First-principles data

We ran r2SCAN+rVV10 on wurtzite GaN alloyed with Sr and Ge at 12.5% and 12.5% of the cation sites, respectively (cell and ions relaxed to zero stress, single Ga₃₆Sr₆Ge₆N₄₈ SQS cell) and found that its effective coordination number of nitrogen is 3.5 and its average bond length l_av of N is 1.946 Å.

We ran r2SCAN+rVV10 on Ca/Hf co-doped rocksalt AlN with 16.7% Ca and 16.7% Hf on the cation sites (cell and ions relaxed to zero stress, single Al₃₂Ca₈Hf₈N₄₈ SQS cell) and found that its effective coordination number of nitrogen is 4.9 and its average bond length l_av of N is 2.081 Å.

When rock salt GaN with Mg on 4.17% of the cation sites and Si on 4.17% of the cation sites (stress-free, one quasi-random Ga44Mg2Si2N48 cell) is calculated with r2SCAN+rVV10, the effective coordination number of nitrogen is 5.9 and the average bond length l_av of N is 2.094 Å.

We ran r2SCAN+rVV10 on wurtzite AlN alloyed with Ca and Ti at 8.33% and 8.33% of the cation sites, respectively (cell and ions relaxed to zero stress, single Al₄₀Ca₄Ti₄N₄₈ SQS cell) and found that its effective coordination number of nitrogen is 3.7 and its average bond length l_av of N is 1.905 Å.

We ran r2SCAN+rVV10 on wurtzite AlN alloyed with Zn and Ti at 8.33% and 8.33% of the cation sites, respectively (cell and ions relaxed to zero stress, single Al₄₀Zn₄Ti₄N₄₈ SQS cell) and found that its effective coordination number of nitrogen is 3.9 and its average bond length l_av of N is 1.900 Å.

When wurtzite GaN alloyed with Zn and Hf at 16.7% and 16.7% of the cation sites, respectively (cell and ions relaxed to zero stress, single Ga₃₂Zn₈Hf₈N₄₈ SQS cell) is calculated with r2SCAN+rVV10, the effective coordination number of nitrogen is 3.9 and the average bond length l_av of N is 1.979 Å.

We ran r2SCAN+rVV10 on cubic (zinc blende) Al₀.₆₇Sc₀.₃₃N with 12.5 cation% substitutional Zn and compensating N vacancies (4.17% of N sites) (cell and ions relaxed to zero stress, single Al₂₆Sc₁₆Zn₆N₄₆ SQS cell) and found that its effective coordination number of nitrogen is 3.8 and its average bond length l_av of N is 1.953 Å.

When planar-constrained hexagonal h-GaN with 4.17% of the cations replaced by Mg and 2.08% by Nb (cell and ions relaxed to zero stress, single Ga₄₅Mg₂NbN₄₈ SQS cell) is calculated with r2SCAN+rVV10, the effective coordination number of nitrogen is 3.6 and the average bond length l_av of N is 1.946 Å.

When wurtzite AlN alloyed with Mg and Si at 16.7% and 16.7% of the cation sites, respectively ((0001) film, ε_xx = ε_yy = +1%, single SQS cell (Al₃₂Mg₈Si₈N₄₈)) is calculated with r2SCAN+rVV10, the effective coordination number of nitrogen is 3.7 and the average bond length l_av of N is 1.878 Å.

When rock salt GaN with Ca on 4.17% of the cation sites and Ti on 4.17% of the cation sites (stress-free, one quasi-random Ga44Ca2Ti2N48 cell) is calculated with r2SCAN+rVV10, the effective coordination number of nitrogen is 5.9 and the average bond length l_av of N is 2.113 Å.

We ran r2SCAN+rVV10 on wurtzite GaN alloyed with Mg and Zr at 8.33% and 8.33% of the cation sites, respectively (cell and ions relaxed to zero stress, single Ga₄₀Mg₄Zr₄N₄₈ SQS cell) and found that its effective coordination number of nitrogen is 3.9 and its average bond length l_av of N is 1.966 Å.

When wurtzite GaN alloyed with Li and P at 4.17% and 4.17% of the cation sites, respectively (cell and ions relaxed to zero stress, single Ga₄₄Li₂P₂N₄₈ SQS cell) is calculated with r2SCAN+rVV10, the effective coordination number of nitrogen is 3.8 and the average bond length l_av of N is 1.917 Å.

When wurtzite AlN alloyed with Zn and Ti at 12.5% and 12.5% of the cation sites, respectively (cell and ions relaxed to zero stress, single Al₃₆Zn₆Ti₆N₄₈ SQS cell) is calculated with r2SCAN+rVV10, the effective coordination number of nitrogen is 3.9 and the average bond length l_av of N is 1.905 Å.

We ran r2SCAN+rVV10 on planar-constrained hexagonal h-AlN with 25% of the cations replaced by Ca and 12.5% by Ta (cell and ions relaxed to zero stress, single Al₃₀Ca₁₂Ta₆N₄₈ SQS cell) and found that its effective coordination number of nitrogen is 4.0 and its average bond length l_av of N is 2.018 Å.

We ran r2SCAN+rVV10 on layered hexagonal (held flat) AlN with Ca on 8.33% of the cation sites and Si on 8.33% of the cation sites (clamped to the wurtzite phase's (0001) plane at +1% biaxial strain, one quasi-random Al40Ca4Si4N48 cell) and found that its effective coordination number of nitrogen is 3.5 and its average bond length l_av of N is 1.848 Å.

When planar-constrained hexagonal h-AlN with 4.17% of the cations replaced by Ca and 2.08% by Ta (cell and ions relaxed to zero stress, single Al₄₅Ca₂TaN₄₈ SQS cell) is calculated with r2SCAN+rVV10, the effective coordination number of nitrogen is 4.6 and the average bond length l_av of N is 1.957 Å.

When wurtzite Al₀.₆₇Sc₀.₃₃N with substitutional Be (4.17% of cations) and substitutional O (4.17% of anions) (cell and ions relaxed to zero stress, single Al₃₀Sc₁₆Be₂N₄₆O₂ SQS cell) is calculated with r2SCAN+rVV10, the effective coordination number of nitrogen is 3.7, the average bond length l_av of N is 1.931 Å, the effective coordination number of oxygen is 3.1 and the average bond length l_av of O is 1.926 Å.

We ran r2SCAN+rVV10 on layered hexagonal (held flat) Ga0.75Sc0.25N with La on 4.17% of the cation sites (stress-free, one quasi-random Ga34Sc12La2N48 cell) and found that its effective coordination number of nitrogen is 3.8 and its average bond length l_av of N is 2.021 Å.

When wurtzite AlN with Mg on 16.7% of the cation sites and Sn on 16.7% of the cation sites (stress-free, one quasi-random Al32Mg8Sn8N48 cell) is calculated with r2SCAN+rVV10, the effective coordination number of nitrogen is 3.8 and the average bond length l_av of N is 1.939 Å.

When wurtzite Al₀.₆₇Sc₀.₃₃N with 16.7% Ga on the cation sublattice ((0001) film, ε_xx = ε_yy = +2%, single SQS cell (Al₂₄Sc₁₆Ga₈N₄₈)) is calculated with r2SCAN+rVV10, the effective coordination number of nitrogen is 3.8 and the average bond length l_av of N is 1.971 Å.

We ran r2SCAN+rVV10 on wurtzite Al₀.₇₅Sc₀.₂₅N with 8.33% B on the cation sublattice ((0001) film, ε_xx = ε_yy = +1%, single SQS cell (Al₃₂Sc₁₂B₄N₄₈)) and found that its effective coordination number of nitrogen is 3.2 and its average bond length l_av of N is 1.839 Å.

We ran r2SCAN+rVV10 on wurtzite Al0.75Sc0.25N with Be on 18.8% of the cation sites and compensating vacancies on 6.25% of the N sites (stress-free, one quasi-random Al27Sc12Be9N45 cell) and found that its effective coordination number of nitrogen is 3.5 and its average bond length l_av of N is 1.872 Å.

When wurtzite GaN alloyed with Mg and Hf at 8.33% and 8.33% of the cation sites, respectively ((0001) film, ε_xx = ε_yy = -2%, single SQS cell (Ga₄₀Mg₄Hf₄N₄₈)) is calculated with r2SCAN+rVV10, the effective coordination number of nitrogen is 3.9 and the average bond length l_av of N is 1.946 Å.

We ran r2SCAN+rVV10 on wurtzite Al0.83Sc0.17N with Lu on 2.08% of the cation sites (stress-free, one quasi-random Al39Sc8LuN48 cell) and found that its effective coordination number of nitrogen is 3.9 and its average bond length l_av of N is 1.920 Å.